With r2SCAN with HSE06 band edges, we obtain for the point defect Sb<sub>Ga</sub> in gallium monoarsenide (GaAs) an emission width at 300 K (electron capture at charge +2) of 0.26 eV. With r2SCAN+rVV10 with HSE06 band edges, we obtain for Mo vacancy in 2H-MoSe2 (P63/mmc) a transition level above valence band (+1/0) of 0.07 eV, a transition level below conduction band (+1/0) of 1.32 eV, a transition level above valence band (0/-1) of 0.46 eV, a transition level below conduction band (0/-1) of 0.94 eV, a transition level above valence band (-1/-2) of 0.98 eV and a transition level below conduction band (-1/-2) of 0.41 eV. Calculations on S vacancy in Sc2S3 (Fddd) (site 16e at 0.37 0.12 0.12) with DD-RSH-CAM (remark: further charges may be stable) yield a transition level above valence band (+2/+1) of 2.29 eV, a transition level below conduction band (+2/+1) of 0.08 eV, a transition level above valence band (+1/0) of 2.35 eV and a transition level below conduction band (+1/0) of 0.02 eV. With r2SCAN with HSE06 band edges, we obtain for the point defect Sn<sub>Sb</sub> in MgTa<sub>2</sub>Ir<sub>3</sub>Sb<sub>3</sub> (Cc) (4a site at (0.25, 0.25, 0.26)) a transition level above valence band (0/-1) of 0.04 eV and a transition level below conduction band (0/-1) of 1.48 eV. Calculations on the point defect H<sub>i</sub> in HgCd<sub>2</sub>S<sub>3</sub> (Cc) with DD-RSH-CAM yield a transition level above valence band (+1/0) of 1.92 eV and a transition level below conduction band (+1/0) of 0.01 eV. With r2SCAN with HSE06 band edges, we obtain for the point defect Ta<sub>i</sub> in ditantalum pentoxide (Ta<sub>2</sub>O<sub>5</sub>) (Cm) (remark: further charges may be stable) an emission width at 300 K (hole capture at charge +3) of 0.56 eV. With r2SCAN, we obtain for the (11-2) surface of Ho2Al3Si2 (C2/m) (ending in Si over Ho2Al3) an outer atoms move out from slab middle (Si) of 0.07 Å. Calculations on the point defect Pb<sub>Bi</sub> in Sr<sub>2</sub>Bi<sub>2</sub>O<sub>2</sub>S<sub>3</sub> (C2/m) (under the most favorable growth conditions for the defect) with r2SCAN with HSE06 band edges (remark: further charges may be stable) yield a formation energy with Fermi level in mid gap of 0.40 eV. With r2SCAN+rVV10 with HSE06 band edges, we obtain for Fe on As's site in InAsSe3 (Cmc21) an emission width at 300 K (electron capture at charge 0) of 0.25 eV. With HSE06, we obtain for the point defect Al<sub>i</sub> in andalusite (Al<sub>2</sub>SiO<sub>5</sub>) (remark: further charges may be stable) a transition level above valence band (+3/+2) of 2.32 eV, a transition level below conduction band (+3/+2) of 4.51 eV, a transition level above valence band (+2/+1) of 3.37 eV and a transition level below conduction band (+2/+1) of 3.45 eV. With r2SCAN+rVV10 with HSE06 band edges, we obtain for the point defect V<sub>In</sub> in InAlTe<sub>3</sub> (Cc) an emission width at 300 K (hole capture at charge -2) of 0.36 eV. With HSE06, we obtain for the point defect In<sub>i</sub> in orthorhombic lanthanum indium oxide (Pnma) a transition level above valence band (+3/+1) of 3.03 eV and a transition level below conduction band (+3/+1) of 1.27 eV. Calculations on the (01-1) surface plane of AgTiF<sub>6</sub> (P-1) (outermost layer F, subsurface 2 F, from the bulk band edges) with r2SCAN yield an electron affinity of 7.94 eV. With HSE06, we obtain for Au migration by the interstitial mechanism in WS2 (P63/mmc) (bulk 2H, charge +1) (remark: r2SCAN's barrier changed by -0.10 eV from the smaller supercell to the larger, so it may not be converged in the cell's size) a migration barrier (within the (0 0 1) plane) of 0.28 eV. With r2SCAN+U, we obtain for the (201) surface plane of cavoite (CaV<sub>3</sub>O<sub>7</sub>) (outermost layer O (out of VO), subsurface O, CaO<sub>2</sub>, CaVO<sub>2</sub>, V (out of VO) and 2 O) an outer atoms move out from slab middle (O) of -0.17 Å. Calculations on the point defect Fe<sub>Si</sub> in elemental silicon (Si) with r2SCAN with HSE06 band edges (remark: further charges may be stable) yield a transition level above valence band (0/-1) of 0.74 eV and a transition level below conduction band (0/-1) of 0.40 eV. With r2SCAN+rVV10, we obtain for an excess electron self-trapped as a small polaron in stibnite diantimony trisulfide (remark: no self-trapped carrier was found) a trapping energy of 0.00 eV. With r2SCAN+rVV10 with HSE06 band edges, we obtain for the point defect As<sub>Se</sub> in wurtzite magnesium selenide (P6<sub>3</sub>mc) (under the most favorable growth conditions for the defect) a formation energy with Fermi level at valence band top (charge +3) of -0.11 eV, a formation energy with Fermi level at valence band top (charge +2) of 0.28 eV, a formation energy with Fermi level at valence band top (charge +1) of 0.77 eV, a formation energy with Fermi level at valence band top (charge 0) of 1.49 eV and a formation energy with Fermi level at valence band top (charge -1) of 3.05 eV. Calculations on interstitial O in Bi25GaO39 (P1) (in the growth that favours it most) with r2SCAN with HSE06 band edges yield a formation energy with Fermi level at valence band top (charge -2) of 3.98 eV. With HSE06, we obtain for Ti<sub>Zr</sub>–Y<sub>Zr</sub> in m-zirconium(IV) oxide a binding energy (positive if they attract) (Ti_Zr(0) + Y_Zr(0) → Ti_Zr–Y_Zr(0)) of 0.43 eV, a binding energy (positive if they attract) (Ti_Zr(0) + Y_Zr(-1) → Ti_Zr–Y_Zr(-1)) of 0.19 eV and a binding energy (positive if they attract) (Ti_Zr(-1) + Y_Zr(-1) → Ti_Zr–Y_Zr(-2)) of -0.11 eV. Calculations on the (110) surface plane of LaSn<sub>2</sub> (Cmmm) (outermost layer Sn, subsurface La) with r2SCAN yield a work function of 3.74 eV. Calculations on the (001) surface plane of SrAg<sub>2</sub>TiS<sub>4</sub> (I222) (outermost layer Ag, subsurface 2 S, from the bulk band edges) with r2SCAN yield an electron affinity of 4.44 eV. Calculations on the point defect N<sub>S</sub> in Ta<sub>2</sub>PdS<sub>6</sub> (C2/m) (Wyckoff position 4i (0.34, 0, 0.46), at the chemical potential limit that most favours the defect) with r2SCAN+rVV10 with HSE06 band edges yield a formation energy with Fermi level in mid gap of 2.06 eV. With r2SCAN with HSE06 band edges, we obtain for the point defect Zr<sub>Y</sub> in alpha-Y<sub>2</sub>TiO<sub>5</sub> (Wyckoff site 4c, atomic coordinates 0.14, 0.25, 0.56) (remark: further charges may be stable) a transition level above valence band (+1/0) of 4.24 eV and a transition level below conduction band (+1/0) of 0.94 eV. Calculations on a vanadium atom occupying a Zn lattice site in HgZn<sub>2</sub>Se<sub>3</sub> (Cc) (4a site at (0.0, 0.42, 0.0)) with r2SCAN+rVV10 with HSE06 band edges (remark: further charges may be stable) yield a transition level above valence band (+1/0) of 1.30 eV and a transition level below conduction band (+1/0) of 0.14 eV. Calculations on the point defect Se<sub>i</sub> in ordered MgSe<sub>0.2</sub>S<sub>0.8</sub> (I4/mmm) with r2SCAN with HSE06 band edges yield a transition level above valence band (+2/+1) of 0.42 eV, a transition level below conduction band (+2/+1) of 3.10 eV, a transition level above valence band (+1/0) of 0.99 eV and a transition level below conduction band (+1/0) of 2.52 eV. With r2SCAN+rVV10, we obtain for the neutral point defect V<sub>Te</sub> in Zr<sub>5</sub>Te<sub>6</sub> (P-3m1) (6i, frac. coords. 0.11 0.89 0.29, μ_Te at the Te-rich limit) a formation energy of 3.91 eV. Calculations on Sm on Zn's site in orthorhombic ZnGeN2 (Pna21) (in equilibrium with the phases into which the crystal would decompose) with r2SCAN with HSE06 band edges yield a formation energy with Fermi level in mid gap of 1.45 eV. Calculations on the point defect Ti<sub>Li</sub> in trigonal lithium metaniobate with r2SCAN with HSE06 band edges (remark: further charges may be stable) yield a unpaired electrons (charge +3) of 0.00, a unpaired electrons (charge +2) of 1 and a unpaired electrons (charge +1) of 2. Calculations on a random substitutional alloy of Sc<sub>0.25</sub>Bi<sub>0.75</sub>VO<sub>4</sub> (I4<sub>1</sub>/amd) with r2SCAN yield a mean nearest neighbour distances (Sc–O) of 2.29 Å and a mean nearest neighbour distances (Bi–O) of 2.44 Å. Calculations on the (100) surface plane of Ti<sub>5</sub>O<sub>2</sub> (C2/c) (outermost layer Ti, subsurface O, Ti, Ti and Ti) with r2SCAN yield a work function of 3.15 eV. Calculations on the point defect F<sub>O</sub> in monoclinic Ba<sub>2</sub>BiSbO<sub>6</sub> (Wyckoff site 8j, x = 0.03, y = 0.27, z = 0.3, optimal growth conditions for forming the defect) with r2SCAN with HSE06 band edges yield a formation energy with Fermi level in mid gap of 0.81 eV.